DFT results

DFT-r2SCAN predicts that a Ta3Ni/HfO2 stack (remark: a learned potential made the glass) has a work function of the parted electrode of 4.051 eV and a unrelaxed work of separation of 3.333 J/m².